Simulation summary

With r2SCAN, we obtain for CsYLuF<sub>7</sub> [Amm2] an average electron effective mass of 0.55 m0.

With HSE06+D3(BJ), we obtain for HfZrSnSe6 [P312] (-1.5% biaxial strain in the (0001) plane) a calculated bandgap of 0.44 eV.

Calculations on Mg4Zn2S3Se3 [P3m1] with MGGAC yield an average electron effective mass of 0.26 m0.

Calculations on Sr<sub>2</sub>Au<sub>2</sub>PAs [P-6m2] with r2SCAN yield a V/N of 24.0 Å3/atom.

Calculations on rock-salt KCl [Fm-3m] with PBEsol yield an average electron effective mass of 0.44 m0. When it is measured, the electron mass is 0.9 m_e (polaron mass, approximate, cyclotron resonance).

Calculations on SnGe5C2 [Cmm2] with PBEsol yield an electronic density of states near the Fermi level (within about 0.2 eV) of 0.210 states/eV per atom.

Calculations on InCdAs<sub>2</sub> [P2/m] with HSE03 yield a calculated bandgap of 0.00 eV.

Calculations on Sc<sub>2</sub>H<sub>2</sub>O<sub>2</sub>SeS [Pm] with PBEsol yield a min. optical phonon freq. at Γ (imag. as negative) of 76.40 cm-1, a relative permittivity ε<sub>r</sub> (electronic contribution, averaged over directions) of 5.538 and a mean long-wavelength refractive index of 2.353.

With r2SCAN, we obtain for Y<sub>2</sub>ZrTaAs<sub>2</sub> [Immm] a crystal density of 7.795 g/cm³, an avg. NN distance r<sub>NN</sub> of 2.872 Å, an average nearest-neighbor distance around Zr (CN = 8) of 2.871 Å and an average nearest-neighbor distance around Ta (CN = 8) of 2.839 Å.

With TASK, we obtain for NaLi2MoF6 [R-3] (+3% uniaxial strain along [0001], other dimensions held) a magnetic moment per atom of 0.30 Bohr magnetons per atom.

Calculations on ZnCd3STe3 [P3m1] with PBEsol yield a min. optical phonon freq. at Γ (imag. as negative) of 22.70 cm-1.

Calculations on Mg2Hg2SeS3 [Pm] with PBEsol (remark: doubtful) yield a hole effective mass (harmonic mean over directions) of 0.634 m0.

Calculations on CsCl-type RhGa with HISS yield an electronic density of states near the Fermi level (within about 0.2 eV) of 0.211 states/eV per atom and an average Fermi velocity of 7.163 10⁵ m/s.

Calculations on TiNiP [P-6m2] with RPA@r2SCAN yield a formation enthalpy of -0.89 eV atom⁻¹.

With MS-B86bl, we obtain for ScInN2 [P3m1] a V/N of 15.3 Å3/atom.

Calculations on Fe<sub>2</sub>Co<sub>3</sub>Pt [P4mm] with HSE06 (remark: doubtful: the cell isn't fully relaxed) yield a V/N of 12.7 Å3/atom.